Computed values

According to DFT (r2SCAN), a Zn atom (bonded to 4 O; 3.66 Å from the defect) at interstitial H (charge +1; as a hydroxyl; nearest metals Zn at 2.5 Å, Zn at 2.7 Å, Zn at 2.8 Å, Ga at 2.8 Å and Ga at 3.1 Å) in amorphous ternary oxide containing gallium and zinc in a mole ratio of 1 to 2 (remark: such values missed their lab check; a learned potential made the glass; includes a lasting rearrangement of the glass) has a ⁶⁷Zn NQCC (C_Q) of -17.5 MHz and an asymmetry ηQ of the quadrupole coupling tensor of 0.33.

At the DFT (r2SCAN) level, BN [F-43m] (in tension along [111], other stresses relaxed) shows a stiffness of the softest long-wavelength acoustic mode at a tensile strain of 8.8% of 107.4 GPa.

At the hybrid DFT (HSE06) level, an O vacancy in a stack of monoclinic HfO2(010) between Mo(110) electrodes (1.6 Å from the electrode's outer plane at interface 1, at a site bonded to 2 Hf + 2 Mo, 9.4×10¹³ per cm²) (remark: one site in one model; only its sign was checked against measurements) shows a ΔΦe, positive for increasing effective work function of 0.04 eV.

At the DFT (r2SCAN) level, Se on a lattice site in cubic diamond (C) (in the q = +2 charge state) shows a Se–C distance to the 4 nearest C neighbors of 1.78 angstrom and a harmonic selenium–carbon stretch constant for the 4 closest carbon atoms of 23.5 eV/Å².